Calculated properties

* Hf2Rh (I4/mcm): DFT (r2SCAN) cell volume per atom 19.4 Å3/atom
* Ti2NbAl2 (Amm2), cell parameters taken from Ti2VAl2: hybrid DFT (HSE06) electronic density of states near the Fermi level (within about 0.2 eV) 0.596 states/eV per atom
* CuGaAl (I4mm): TPSS E_form -0.06 eV per atom
* NiSi2 (Cmce): r²SCAN+SOC electronic density of states near the Fermi level (within about 0.4 eV) 0.278 states/eV per atom
* Bi4P2S3 (P-3m1): sX-LDA calculated energy band gap 0.75 eV
* LiZnAs (P4/nmm): DFT (r2SCAN) directionally averaged hole effective mass (harmonic mean) 0.285 m_e
* Tl3H2F (I4/mmm): vdW-DF cell volume per atom 24.7 Å3/atom
* MgSnHg2S4 (I-42m): PET-OMAD-S (machine-learned potential) (remark: doubtful: the cell is unstable against strain in DFT) second-order elastic constant C11 60.53 GPa, second-order elastic constant C12 52.28 GPa, second-order elastic constant C13 46.59 GPa, second-order elastic constant C33 55.79 GPa, second-order elastic constant C44 -36.44 GPa
* MgGeAs2 (I-42d): DFT-LDA E_form -0.25 eV per atom
* NiSn (P63/mmc), cell parameters taken from IrSn: SCAN magnetic moment per atom 0.05 μB/atom
* Sr2Au (Pnnm), (010) biaxial strain, ε = +2.4%: PET-MAD-S 1.6 (machine-learned potential) min. optical phonon freq. at Γ (imag. as negative) 32.76 cm⁻¹
* CaAu4Sb (F-43m): hybrid DFT (HSE06) cell volume per atom 21.0 Å3/atom